Task: estimate the r2SCAN meta-GGA result for Cl incorporated on the P sublattice in zincblende indium monophosphide (F-43m) (charge-neutral defect, Cl relaxed from the lattice site to an interstitial-like position next to a vacancy).
Answer: distance r(Cl–In) to the 2 nearest In atoms adjacent to Cl or to its site before relaxation 2.60 Å and chlorine–indium separation for the 3rd to 4th closest In atoms in the combined coordination environment of Cl and its starting site 3.13 Å